formula & case & theory & remark & quadrupole coupling C_Q of ⁷¹Ga [MHz] & field-gradient asymmetry η \\
\hline
amorphous In-Ga-Zn oxide (In:Ga:Zn = 5:1:3) & Ga atom (bonded to 5 O; 2.55 Å from the defect) at an O vacancy (charge +2; the missing O was bonded to 1 Ga and 2 Zn; nearest metals Zn at 2.4 Å, Ga at 2.5 Å, Zn at 2.7 Å, Zn at 3.0 Å and Zn at 3.4 Å) & r2SCAN & such values missed their lab check; a learned potential made the glass; includes a lasting rearrangement of the glass & 11.5 & 0.58 \\